Calculated properties

## ZrTiN2 [P4/mmm], Pb substituting for Ti, 1 in 8
PBEsol results
unit-cell parameter a: 3.161 Å
length of lattice vector c: 4.458 Å
mean dopant–neighbour distance over the 6 closest atoms: 2.423 Å
relative change in volume per atom: 4.020 %

## monoclinic ordered WS<sub>1.5</sub>Se<sub>0.5</sub> [Pm, no. 6], 2D sheet, 1-layer
vdW-DF-cx results
remark: doubtful: it includes the strain energy of another functional's geometry
E<sub>f</sub>: -0.8 eV atom⁻¹

## trigonal ordered W<sub>0.5</sub>Mo<sub>0.5</sub>S<sub>1.25</sub>Se<sub>0.75</sub> [P3m1, no. 156], neutral Se-on-S antisite defect (Se<sub>S</sub>) (site 3 of 5), 36-site supercell, all Δμ = 0 relative to the elemental phases
PBE+D3(BJ) results
defect formation enthalpy ΔH<sub>f</sub>: 0.6 eV

## cubic CsO<sub>4</sub>Cl, (110) face, 5.7 Å thick layer
PBE results
remark: doubtful: the cells may differ in a second way, such as a distortion that only some of them made, so their differences needn't come from the stated change
γ<sub>surf</sub>: 0.1 J/m²